r2SCAN meta-GGA predicts that S trapped at a vacancy in W (Pm-3n, No. 223) (ground-state W vacancy site, 8 W around S, vacancy formation counted, S delivered from H2S with H2 by-product) (remark: not checked against measurements) has a solution energy without ZPE correction of 2.37 eV and a ZPE-corrected solution energy of 2.28 eV.
r2SCAN ΔSCF predicts that an In atom (with a share of the trapped electrons; neighbours O at 2.15, 2.17, 2.26 and 2.60 Å; nearest metal Zn at 2.61 Å; 3.01 Å from the defect) at interstitial H (charge -1; as a hydroxyl; nearest metals Zn at 2.4 Å, Zn at 2.5 Å, In at 2.7 Å, In at 3.0 Å and Zn at 3.1 Å) in amorphous InGaZnO_x (In/Ga/Zn molar ratio 5/1/3) (remark: not checked against measurements; a learned potential made the glass; it may ionize in a larger cell; metals trap two of the electrons, and in HSE06 such forms are almost never as stable as charge +1; without the cell's charged background, about 0.2 eV higher per unit of positive charge) has an In 3d chemical shift in binding energy, referenced to the average of all In sites in the defect-free film of -0.92 eV.
r2SCAN on HSE06 geometries predicts that a Ge_Si-Cu_i pair in α-quartz SiO2 (P3_221, No. 154) (charge 0, spin 1/2, about C1 symmetry, nucleus: O with 1 Si at 1.60 Å and 1 Ge at 1.81 Å, 3.2 Å from the atom with the most spin) (remark: this charge is never the stable one) has a ¹⁷O C_Q of -4.49 MHz and a ∫(ρ↑ − ρ↓) dV over the atom's Voronoi cell of 0.120 electrons.
rev-vdW-DF2 gives the band of the symmetric Mo-O stretch of O bonded to two Hf and Mo (one mode per cell) at the reacting site after the step O-H* + O-MoO2Cl* → (O)2MoO2* + HCl (earlier: MoO2Cl2 binds at O-H and loses Cl as HCl) on hydroxylated monoclinic HfO2(001), with 7.6 bridging OH per nm² (1.1 nm² cell) (remark: the product may have lower forms) a ⟨d⟩ of the stretching bonds of 1.962 Å.